DFT results

NaNbS3 (No. 161) / DFT-PBE (remark: doubtful) / mean electron mass: 0.53 m_e